formula, symmetry, case, theory, long-time d-shell moment in the paramagnet (maximum over sites) [μ_B], instantaneous d-shell moment (maximum over sites) [μ_B]
Mn6Ge2P, P-62m, "neutral Mn-on-Ge antisite, 27-atom cell", PBEsol+DMFT, 3.241, 3.506